Computed values

single germanium adatom supported on monolayer ZrS2 in the 1T phase by r2SCAN+rVV10 (remark: may depend on the cell and k-mesh) → closest S separation at the diffusion saddle point (lowest-barrier hop) 2.33 Å, zTS − z_top(clean) for the lowest-barrier hop 1.43 Å, q_Bader(TS), lowest-barrier hop 0.94 e, size of the adatom's Hirshfeld spin moment at the activated state of the easiest hop 0.00 Bohr magnetons